AlN (space group P6₃mc), decohesion at a (101̄0) layer of sulfur atoms substituting for nitrogen, wurtzite-type, 1 S per 4 planar primitive cells (1.62 at./nm²), electrically neutral cell, fracture through the 1.79 Å gap between atomic planes, Al and N in the outermost layer of each face; DFT (r2SCAN) (remark: not checked against measurements; may depend on the slab's thickness); change in the relaxed work of separation per S atom (its segregation energy from the crystal to the new surface, negative if it embrittles) -4.27 eV; relative change in the relaxed work of separation (from the pure crystal's) -22.9 %; relaxed work of separation (both faces together) 3.74 J/m²